Computed values

| formula | space group | method | result |
|---|---|---|---|
| monoclinic Ga2Ca3Ba2 | C2/m | r2SCAN | nearest neighbours (Ca–Ga) 3.20 Å; nearest neighbours (Ba–Ga) 3.54 Å |
| orthorhombic Ti2HfAs | Cmcm | r2SCAN | nearest neighbours (Ti–As) 2.59 Å; nearest neighbours (Hf–As) 2.78 Å |